Calculated properties

Bi2FeW in Cm was studied in r²SCAN+rVV10, where its theoretical density equals 11.07 g/cm^3, its decomposition energy ΔE_d (compound minus competing phases) equals 75 meV atom⁻¹ and its cohesive energy (E_coh) equals 4.53 eV atom⁻¹. Within r²SCAN, Ir2O5Sr in P-1 is found to have a theoretical density of 8.09 g/cm^3, a decomposition energy ΔE_d (compound minus competing phases) of 63 meV atom⁻¹ and a cohesive energy (E_coh) of 5.23 eV atom⁻¹. NaPSr in Pnma was studied in r²SCAN, where its theoretical density equals 3.08 g/cm^3, its decomposition energy ΔE_d (compound minus competing phases) equals 8 meV atom⁻¹ and its cohesive energy (E_coh) equals 3.07 eV atom⁻¹. Within r²SCAN, CoN4Sc2V in Pmn2_1 is found to have a theoretical density of 5.29 g/cm^3, a cohesive energy (E_coh) of 5.86 eV atom⁻¹ and a total DOS at the Fermi energy of 0.161 per eV per atom. Fe2RhTa in P3m1 was studied in r²SCAN, where its theoretical density equals 11.98 g/cm^3, its decomposition energy ΔE_d (compound minus competing phases) equals 116 meV atom⁻¹, its cohesive energy (E_coh) equals 5.84 eV atom⁻¹ and its total DOS at the Fermi energy equals 0.78 per eV per atom. Within r²SCAN, Al4PtRh2Ru in P4/mmm is found to have a theoretical density of 9.45 g/cm^3, a cohesive energy (E_coh) of 5.73 eV atom⁻¹ and a total DOS at the Fermi energy of 0.238 per eV per atom. Within r²SCAN, Ag9Ga15Pd8 in C2/m (no spin) is found to have a theoretical density of 9.02 g/cm^3, a cohesive energy (E_coh) of 3.48 eV atom⁻¹ and a total DOS at the Fermi energy of 0.247 per eV per atom. Within r²SCAN, Mg2O4Ta in Imm2 (no spin) is found to have a theoretical density of 6.17 g/cm^3 and a cohesive energy (E_coh) of 6.16 eV atom⁻¹. Within r²SCAN, MnN3Nb2 in P6_3/mcm is found to have a theoretical density of 7.46 g/cm^3, a decomposition energy ΔE_d (compound minus competing phases) of -6 meV atom⁻¹, a cohesive energy (E_coh) of 6.18 eV atom⁻¹ and a total DOS at the Fermi energy of 0.02 per eV per atom. Within r²SCAN+rVV10, Ag4MnO3S in P1 is found to have a theoretical density of 7.13 g/cm^3, a decomposition energy ΔE_d (compound minus competing phases) of 59 meV atom⁻¹, a cohesive energy (E_coh) of 3.98 eV atom⁻¹ and a total DOS at the Fermi energy of 0.12 per eV per atom. NbNi2O6Sc in R3 was studied in r²SCAN+U, where its theoretical density equals 5.38 g/cm^3 and its decomposition energy ΔE_d (compound minus competing phases) equals 42 meV atom⁻¹. Within r²SCAN, FeLuSi2 in Cmcm is found to have a theoretical density of 7.46 g/cm^3, a decomposition energy ΔE_d (compound minus competing phases) of 64 meV atom⁻¹, a cohesive energy (E_coh) of 5.12 eV atom⁻¹ and a total DOS at the Fermi energy of 0.26 per eV per atom. Co2RhSi in F-43m was studied in r²SCAN, where its theoretical density equals 8.81 g/cm^3, its decomposition energy ΔE_d (compound minus competing phases) equals 121 meV atom⁻¹, its cohesive energy (E_coh) equals 5.21 eV atom⁻¹ and its total DOS at the Fermi energy equals 0.70 per eV per atom. Within r²SCAN, OZr3 in R-3 is found to have a theoretical density of 6.67 g/cm^3, a decomposition energy ΔE_d (compound minus competing phases) of 23 meV atom⁻¹, a cohesive energy (E_coh) of 6.48 eV atom⁻¹ and a total DOS at the Fermi energy of 0.30 per eV per atom. Within r²SCAN+U, CoCu2O5Sc in Cc is found to have a theoretical density of 5.11 g/cm^3 and a decomposition energy ΔE_d (compound minus competing phases) of 114 meV atom⁻¹. P2Pt2Y in I4/mmm (no spin) was studied in r²SCAN+rVV10, where its theoretical density equals 10.77 g/cm^3, its cohesive energy (E_coh) equals 5.64 eV atom⁻¹ and its total DOS at the Fermi energy equals 0.286 per eV per atom. Ge2In3 in P2_1/m was studied in r²SCAN, where its theoretical density equals 6.26 g/cm^3, its cohesive energy (E_coh) equals 2.97 eV atom⁻¹ and its total DOS at the Fermi energy equals 0.27 per eV per atom. IrSe5W in P-1 was studied in r²SCAN+rVV10, where its theoretical density equals 8.15 g/cm^3, its decomposition energy ΔE_d (compound minus competing phases) equals 87 meV atom⁻¹, its cohesive energy (E_coh) equals 4.58 eV atom⁻¹ and its total DOS at the Fermi energy equals 0.27 per eV per atom. Within r²SCAN, Ba3Fe4O13RbSrTa in P6_3mc is found to have a theoretical density of 5.68 g/cm^3 and a cohesive energy (E_coh) of 5.62 eV atom⁻¹. AuCuMgO2 in Amm2 was studied in r²SCAN, where its theoretical density equals 9.05 g/cm^3, its decomposition energy ΔE_d (compound minus competing phases) equals 41 meV atom⁻¹, its cohesive energy (E_coh) equals 4.40 eV atom⁻¹ and its total DOS at the Fermi energy equals 0.14 per eV per atom. Al2SnAs2 in Amm2 was studied in r²SCAN+rVV10, where its theoretical density equals 4.43 g/cm^3, its decomposition energy ΔE_d (compound minus competing phases) equals 96 meV atom⁻¹, its cohesive energy (E_coh) equals 3.81 eV atom⁻¹ and its total DOS at the Fermi energy equals 0.10 per eV per atom. Y2PtSe5 in P-1 was studied in r²SCAN+rVV10, where its theoretical density equals 6.93 g/cm^3, its decomposition energy ΔE_d (compound minus competing phases) equals 168 meV atom⁻¹ and its cohesive energy (E_coh) equals 4.91 eV atom⁻¹. Within r²SCAN, AlFe4GeO8 in P2_1 is found to have a theoretical density of 5.20 g/cm^3 and a cohesive energy (E_coh) of 5.35 eV atom⁻¹. TiGe2N4 in P-3m1 was studied in r²SCAN, where its theoretical density equals 5.16 g/cm^3 and its cohesive energy (E_coh) equals 5.14 eV atom⁻¹. Measurements on CaSi2 (C12, R-3m) find a density of 2.5 g/cm³. 3R-CaSi2 was studied in r²SCAN+rVV10, where its theoretical density equals 2.40 g/cm^3, its decomposition energy ΔE_d (compound minus competing phases) equals -13 meV atom⁻¹, its cohesive energy (E_coh) equals 4.40 eV atom⁻¹ and its total DOS at the Fermi energy equals 0.22 per eV per atom. O4SiTa in P2_1 was studied in r²SCAN, where its theoretical density equals 6.00 g/cm^3, its decomposition energy ΔE_d (compound minus competing phases) equals 62 meV atom⁻¹ and its cohesive energy (E_coh) equals 6.91 eV atom⁻¹. Pt2Se6SnV in Pm was studied in r²SCAN+rVV10, where its theoretical density equals 7.97 g/cm^3, its decomposition energy ΔE_d (compound minus competing phases) equals 86 meV atom⁻¹, its cohesive energy (E_coh) equals 4.23 eV atom⁻¹ and its total DOS at the Fermi energy equals 0.23 per eV per atom. BaMo2O7 in P4/mmm was studied in r²SCAN, where its theoretical density equals 5.05 g/cm^3, its decomposition energy ΔE_d (compound minus competing phases) equals 239 meV atom⁻¹ and its cohesive energy (E_coh) equals 5.56 eV atom⁻¹. Within r²SCAN+rVV10, HgNbSe3 in P2_1 is found to have a theoretical density of 6.74 g/cm^3, a decomposition energy ΔE_d (compound minus competing phases) of 54 meV atom⁻¹ and a cohesive energy (E_coh) of 3.78 eV atom⁻¹. Within r²SCAN+rVV10, AsBiCd in I2_12_12_1 is found to have a theoretical density of 7.71 g/cm^3, a decomposition energy ΔE_d (compound minus competing phases) of 67 meV atom⁻¹, a cohesive energy (E_coh) of 2.34 eV atom⁻¹ and a total DOS at the Fermi energy of 0.02 per eV per atom. N4Si2Ti in Pnma was studied in r²SCAN, where its theoretical density equals 3.49 g/cm^3, its decomposition energy ΔE_d (compound minus competing phases) equals 52 meV atom⁻¹ and its cohesive energy (E_coh) equals 6.11 eV atom⁻¹. N4Nb3 in Pnnm was studied in r²SCAN, where its theoretical density equals 6.86 g/cm^3, its decomposition energy ΔE_d (compound minus competing phases) equals 62 meV atom⁻¹, its cohesive energy (E_coh) equals 6.65 eV atom⁻¹ and its total DOS at the Fermi energy equals 0.49 per eV per atom.